Calculated properties

Within rVV10, MnTaSe$_{5}$ in P2$_{1}$/m (spins ferromagnetic) is found to have a density of states within about 0.4 eV of the Fermi level of 0.406 states/eV per atom, a spin polarisation near the Fermi level of 21.82 % and a largest spin moment on one atom of 3.428 μB.

Pt$_{2}$ZrVS$_{8}$ in P3m1 was studied in MVS, where its density of states within about 0.4 eV of the Fermi level equals 0.262 states/eV per atom, its spin polarisation near the Fermi level equals 72.69 % and its largest spin moment on one atom equals 1.279 μB.

Within r2SCAN, CdZnZr$_{4}$ in P4/nmm is found to have a density of states within about 0.4 eV of the Fermi level of 0.883 states/eV per atom.

Within PBEsol+U, AgGdMg$_{2}$ in I4/mmm (at 1.5 GPa) is found to have a density of states within about 0.4 eV of the Fermi level of 0.466 states/eV per atom and a largest spin moment on one atom of 7.055 μB.

Within PBEsol+D3, Cu$_{3}$AsTe$_{4}$ in Pmn2$_{1}$ (-1.5% biaxial strain in the (001) plane) is found to have a density of states within about 0.4 eV of the Fermi level of 0.472 states/eV per atom.

Sc$_{5}$Zr$_{3}$Mg$_{6}$ in Amm2 (Amm2 order with 50% unlike pairs) was studied in r2SCAN, where its density of states within about 0.4 eV of the Fermi level equals 0.834 states/eV per atom and its energy relative to the Amm2 order with 62% unlike pairs equals -3.387 meV/atom.

Within AM05, IrCu$_{2}$Mn$_{3}$Si$_{6}$ in C2/m is found to have a density of states within about 0.4 eV of the Fermi level of 0.531 states/eV per atom.

Within GFN1-xTB (tight binding), Ti$_{2}$CaO$_{4}$ in Cmcm (+0.5% biaxial strain in the (001) plane) is found to have a density of states within about 0.4 eV of the Fermi level of 1.322 states/eV per atom.

Within LDA, Ir$_{7}$Ge$_{2}$Si$_{2}$ in P3m1 is found to have a density of states within about 0.4 eV of the Fermi level of 0.573 states/eV per atom.

Within HSE06, Ga$_{2}$AlCu$_{3}$Te$_{6}$ in Cm (Cm order with 33% unlike pairs) is found to have a density of states within about 0.4 eV of the Fermi level of 0.196 states/eV per atom.

Si$_{8}$C$_{2}$SnGe$_{5}$ in Fmm2 (+2.25% shear strain between [100] and [010]) was studied in SOGGA11, where its density of states within about 0.4 eV of the Fermi level equals 0.171 states/eV per atom.

GaInZn$_{8}$Ti$_{10}$ in I4/mmm was studied in r2SCAN, where its density of states within about 0.4 eV of the Fermi level equals 0.923 states/eV per atom.

Within r2SCAN+D3(BJ), Mo$_{3}$NbS$_{7}$Se in Cm is found to have a density of states within about 0.4 eV of the Fermi level of 0.279 states/eV per atom.

Ni$_{2}$La$_{3}$S$_{6}$ in I4/mmm was studied in AM05, where its density of states within about 0.4 eV of the Fermi level equals 0.638 states/eV per atom.

Within r2SCAN, In$_{4}$Fe in Im$\bar{3}$m (spins parallel) is found to have a density of states within about 0.4 eV of the Fermi level of 0.370 states/eV per atom, a spin polarisation near the Fermi level of 16.02 % and a largest spin moment on one atom of 2.488 μB.

Within LDA, Ni$_{3}$Co$_{2}$Si$_{10}$ in Immm is found to have a density of states within about 0.4 eV of the Fermi level of 0.179 states/eV per atom.

SnSi$_{5}$ in P$\bar{3}$m1 (on the lattice of GeSi5) was studied in r2SCAN, where its density of states within about 0.4 eV of the Fermi level equals 0.161 states/eV per atom.

Within r2SCAN+rVV10, Pt$_{2}$VTiSe$_{8}$ in P2/m (on the lattice of ZrVPt2Se8) is found to have a density of states within about 0.4 eV of the Fermi level of 0.381 states/eV per atom, a spin polarisation near the Fermi level of 35.01 % and a largest spin moment on one atom of 1.545 μB.

Within rev-vdW-DF2, Zr2Pt3S3Se7 in P3m1 is found to have a density of states within about 0.4 eV of the Fermi level of 0.210 states/eV per atom.

La4Bi3Te in P2/c (-1% biaxial strain in the (100) plane) was studied in HSE06, where its density of states within about 0.4 eV of the Fermi level equals 0.273 states/eV per atom, its energy relative to the unstrained cell equals 1.808 meV/atom and its mean in-plane stress, positive in tension equals -0.816 GPa.

Nb$_{4}$Si$_{2}$BC in P312 was studied in r2SCAN, where its density of states within about 0.4 eV of the Fermi level equals 0.375 states/eV per atom.

V$_{6}$ZrHfGe$_{4}$ in Amm2 was studied in MS-B86bl, where its density of states within about 0.4 eV of the Fermi level equals 0.503 states/eV per atom.

Within PBEsol, In$_{3}$CuAg$_{12}$ in P4/mmm (-1.2% uniaxial strain along [110]) is found to have a density of states within about 0.4 eV of the Fermi level of 0.300 states/eV per atom and a uniaxial stress, positive in tension of -1.467 GPa.

Within r2SCAN, Ir$_{7}$Nb$_{5}$ in Pmm2 (+3.6% biaxial strain in the (001) plane, other dimensions held) is found to have a density of states within about 0.4 eV of the Fermi level of 0.847 states/eV per atom, an energy relative to the unstrained cell of 70.11 meV/atom and a mean in-plane stress, positive in tension of 17.88 GPa.

Within r2SCAN, Cu$_{8}$CoTi$_{7}$ in Pmm2 (+3% uniaxial strain along [001], other dimensions held) is found to have a density of states within about 0.4 eV of the Fermi level of 0.624 states/eV per atom, an energy relative to the unstrained cell of 6.315 meV/atom and a uniaxial stress, positive in tension of 5.157 GPa.

Within LDA, Ge$_{5}$C$_{7}$ in Cm (-1.2% biaxial strain in the (001) plane) is found to have a density of states within about 0.4 eV of the Fermi level of 0.163 states/eV per atom and a mean in-plane stress, positive in tension of -4.899 GPa.

Within PBEsol, Al$_{4}$Cu$_{3}$IrTa$_{4}$ in Amm2 (at 10 GPa) is found to have a density of states within about 0.4 eV of the Fermi level of 0.557 states/eV per atom.

Cu$_{4}$Y$_{3}$Ge$_{4}$ in Immm (+3% uniaxial strain along [001]) was studied in HSE06 (remark: doubtful: the average over energy may be far from the value at the Fermi level itself, and can even change the other way), where its density of states within about 0.4 eV of the Fermi level equals 0.171 states/eV per atom.

Fe$_{9}$PdCo$_{2}$ in P4/mmm was studied in PBEsol, where its density of states within about 0.4 eV of the Fermi level equals 0.818 states/eV per atom, its spin polarisation near the Fermi level equals -22.67 % and its largest spin moment on one atom equals 2.655 μB.

Within r2SCAN, Pb$_{2}$Si$_{6}$C$_{7}$Ge in R3m is found to have a density of states within about 0.4 eV of the Fermi level of 0.102 states/eV per atom.

Within r2SCAN+rVV10, Sn$_{2}$As$_{2}$Te$_{5}$ in P$\bar{3}$m1 (P-3m1 order with 14% unlike pairs) is found to have a density of states within about 0.4 eV of the Fermi level of 0.231 states/eV per atom and an energy relative to the P-3m1 order with 29% unlike pairs of 1.712 meV/atom.

HfCo$_{6}$Ge$_{4}$ in P$\bar{6}$m2 was studied in r2SCAN, where its density of states within about 0.4 eV of the Fermi level equals 0.703 states/eV per atom, its shear modulus (Hill average) equals 89.25 GPa, its Young's modulus (Hill average) equals 233.9 GPa, its elastic constant C11 equals 309.7 GPa, its elastic constant C12 equals 143.9 GPa and its elastic constant C13 equals 158.8 GPa.